gaseous PbI3, name: lead triiodide by ωB97X-D3(BJ) => Pb–I distance (center to ligand) 2.731 angstrom, minimum bond angle θ(I–Pb–I) 109 degrees, max. bond angle I-Pb-I 110 degrees